First-principles data

With r2SCAN shifted to the HSE06 gap, we obtain for O8SrV2Zr (space group #164) a static refractive index n(0) of 1.95, an ε_∞ of 3.79, an optical constant n at 589 nm of 2.00, a long-wavelength Δn of 0.079, an optical anisotropy Δn (589 nm) of 0.078 and a reciprocal dispersive power of 25.
Calculations on C10H14O5 (space group #2) with r2SCAN+rVV10 shifted to the HSE06 gap yield a direct absorption onset at α = 1 μm⁻¹ of 4.63 eV, a calculated absorption onset relative to the band gap of 0.20 eV, a direct absorption onset at α = 10 μm⁻¹ of 5.00 eV, a direct optical absorption coefficient α at λ = 589 nm of 0.00 per μm and a limiting efficiency of a 0.5-micrometre-thick solar cell based on the direct absorption spectrum of 0.0 %.
Calculations on BaCaAu4Sn2 (space group R-3m) with r2SCAN meta-GGA yield a Ba 5d partial density of states at the Fermi level per eV per Ba atom of 0.61, a Ca 3d partial density of states at the Fermi level per eV per Ca atom of 0.29, an Au 5d partial density of states at the Fermi level per eV per Au atom of 0.086, a Sn 5s partial density of states at the Fermi level per eV per Sn atom of 0.038 and a Sn 5p partial density of states at the Fermi level per eV per Sn atom of 0.69.
Calculations on CCoNa2O7S (space group #4) with r2SCAN+U yield a net spin moment of 0.00 μB/atom.
With r2SCAN meta-GGA, we obtain for Ag2Al2Y (space group #139) a λ_dip (reflectance) of 580 nm and a reflectance at the local minimum of the reflection spectrum of 46 %.
With HSE06 hybrid DFT, we obtain for C24H30O18P6Tb2 (space group #2) (remark: 4f levels left out) a calculated energy band gap of 4.92 eV.
With r2SCAN+rVV10, we obtain for Cl6InK2Rb3 (space group #12) a nearest-neighbour bond length d(K–Cl) of 3.13 Å, a nearest-neighbour bond length d(In–Cl) of 3.18 Å and a nearest-neighbour bond length d(Rb–Cl) of 3.23 Å.
With r2SCAN+U, we obtain for NiO6Se2 (space group #14) an elastic stiffness C46 of 9.8 GPa.
Calculations on KO5S2Ti2Y2 (space group #123) with r2SCAN meta-GGA yield a perceptual lightness L* of 40, a colour parameter a* of -2, a b* coordinate in CIELAB colour space of -6 and a chroma C* of 6.
With r2SCAN meta-GGA, we obtain for Mg2Ru5GaP2 (space group P4/mbm) a principal EFG component V_zz at the Mg site of 0.65 ×10²¹ V/m², an EFG asymmetry (Mg) of 0.22, a Mg quadrupolar coupling constant C_Q (absolute value) of 3.12 MHz, a highest Mg NQR frequency of 0.928 MHz, a principal EFG component V_zz at the Ga site of 4.67 ×10²¹ V/m² and an EFG asymmetry (Ga) of 0.00.
With r2SCAN meta-GGA, we obtain for Hf2SnZr (space group #123) a reflectivity for light of wavelength 450 nm of 50 %, a reflectivity for light of wavelength 550 nm of 46 %, a reflectivity for light of wavelength 633 nm of 58 % and a reflectivity for light of wavelength 650 nm of 61 %.
Calculations on Ba2Au3Bi5 (space group Ibam) with r2SCAN+rVV10 yield an electron occupation of the 6p subshell per bismuth atom of 3.7 and a Bi 6p-band center vs. E_F (occupied states) of -2.83 eV.